{"formula": "W5Mo3", "sg": "Pm", "xc": "DFT (r2SCAN)", "cell parameter a [Å]": 5.037, "cell parameter along the b axis [Å]": 5.060, "unit-cell parameter c [Å]": 5.037, "ρ_calc [g cm⁻³]": 15.61, "average nearest-neighbor distance ⟨d_NN⟩ [Å]": 2.594, "interaxial angle β in the conventional cell [°]": 90.01}
{"formula": "BaSrGe2O6", "sg": "Fm-3m", "xc": "hybrid DFT (HSE06)", "E_form [eV/atom]": -2.19}